orthorhombic MoPAs (Cmc21) (ε_[100] = +3.6%, uniaxial) was studied in DFT (LDA), where its density of states within about 0.2 eV of the Fermi level equals 0.221 states/eV per atom.